Simulation summary

crystal & symmetry & system & functional & remark & result \\
\hline
Cs$_2$MgSnTe$_4$(100) surface & I$\bar{4}$2m, #121 & 13.6 Å thick layer & LAK & - & calculated smallest valence-to-conduction band gap at the same k-point 1.949 eV \\
Nb6CP2 & C2/m & Ti substituting for Nb (14-fold site), 1 in 18 & rMS-RPBEl & - & electronic density of states near the Fermi level (within about 0.4 eV) 0.440 states/eV per atom \\
ordered Cd$_{0.6}$Hg$_{0.4}$Te & Cm, #8 & neutral cadmium-on-mercury antisite defect, 30-atom host supercell, chemical potentials taken from the elemental phases & r²SCAN+D3(BJ)+SOC & doubtful: it includes the strain energy of another functional's geometry & E$_f$ -0.64 eV \\
SrPo(110) surface & Fm$\bar{3}$m, #225 & 11.9 Å thick layer & revTPSS & doubtful: it includes the strain energy of another functional's geometry & specific surface energy 0.57 J/m2 \\
ordered Zr$_{0.5}$Ti$_{1.5}$Mn & P4/mmm, #123 & iron substituting for manganese, 1 of 8 replaced & r²SCAN & - & substitutional energy -0.28 eV \\
RbKAg$_2$Te$_2$ & P$\bar{3}$m1, #164 & manganese substituting for silver, 1 of 8 replaced & r²SCAN+rVV10 & doubtful: the moment doesn't fit the electron count, so bands are partly filled on this k-mesh & net spin magnetization integrated over the cell 4.217 μB; maximum spin magnetic moment on a single atom 4.014 μB \\
AgInBi(100) surface & Immm, #71 & 8.3 Å thick layer & r²SCAN+D4 & - & specific surface energy 0.71 J/m2 \\
CaAl$_4$(100) surface & I4/mmm, #139 & 6.4 Å thick layer & PBEsol+D3 & - & workfunction 4.09 eV \\
CaMg$_6$La & P$\bar{6}$m2, #187 & neutral magnesium-on-lanthanum antisite defect, 48-atom host supercell, chemical potentials taken from the elemental phases & r²SCAN+SOC & doubtful: it includes the strain energy of another functional's geometry & E$_f$ 0.47 eV \\
SrAu$_2$SnSe$_2$S$_2$ & C2, #5 & - & optB86b-vdW & doubtful: it includes the strain energy of another functional's geometry & mixing energy relative to SrAu$_2$SnSe$_4$ and SrAu$_2$SnS$_4$ in the I222 structure 2.052 meV/atom \\
Pt$_2$CuAl & P4/mmm, #123 & gold substituting for copper, 1 of 8 replaced & SevenNet-l3i5 (machine-learned potential) & - & substitutional energy 0.65 eV \\
Ti$_2$Pd$_2$Sn & R$\bar{3}$m, #166 & - & PET-OMat-S (machine-learned potential) & - & mean atomic volume 16.9 Å³ per atom \\
Sc$_5$PtNi$_4$(101) surface & P4/mmm, #123 & 9.3 Å thick layer & r²SCAN & - & nearest-neighbor distance averaged over all atoms 2.617 Å; vertical distance between the film's topmost and bottommost nuclei 8.680 Å; smallest interatomic separation 2.522 Å \\
Cs2PdTeO6 & P-3m1 & (11-20) surface, 12.8 Å film & GGA-PBEsol & - & electron affinity 4.18 eV \\
BaCaRh$_2$Ge$_2$ & P4mm, #99 & arsenic substituting for germanium (site 2 of 2), 1 of 8 replaced & HSE12s & doubtful: the average over energy may be far from the value at the Fermi level itself, and can even change the other way & electronic density of states near the Fermi level (within about 0.4 eV) 0.387 states/eV per atom \\
MgFeIr$_2$ & P4/mmm, #123 & - & GGA-PBEsol & - & length of lattice vector a 2.743 Å; lattice constant c 7.333 Å \\
InAlAsSb(100) surface & Pmn2$_1$, #31 & 19.5 Å thick layer & HSE & - & calculated energy gap 1.53 eV \\
La$_3$Ga & P6$_3$/mmc, #194 & - & HSE & - & electronic density of states near the Fermi level (within about 0.4 eV) 0.844 states/eV per atom \\
CdSnZn$_2$Te$_4$ & I$\bar{4}$, #82 & indium substituting for cadmium, 1 of 4 replaced & HSE & doubtful & net spin magnetization integrated over the cell 0.500 μB; maximum spin magnetic moment on a single atom 0.131 μB \\
Sb$_2$SnSe$_5$ & P1, #1 & - & HSE06+D3 & - & mean atomic volume 34.8 Å³ per atom \\
BaFeN$_3$(010) surface & C2/m, #12 & 4.4 Å thick layer & r²SCAN & doubtful: the cells may be in different spin or electronic states, so their differences needn't come from the stated change & workfunction 2.44 eV \\
MnTe2 & P-3m1 & - & rVV10 & - & lowest zone-centre optic mode frequency (negative when imaginary) 85.38 cm-1 \\
gamma-Ge3N4 & Fd-3m & Ti substituting for Ge (6-fold site), 1 in 24 & r²SCAN & - & length of lattice vector a 8.227 Å; average of the 6 shortest interatomic distances from the doping site 2.039 Å; relative variation of the volume per atom 0.444 % \\
Ni4AuAl3 & P4/mmm & Pb substituting for Al (site 1 of 3), 1 in 12 & BLYP & doubtful: it includes the strain energy of another functional's geometry & substitutional energy 3.61 eV \\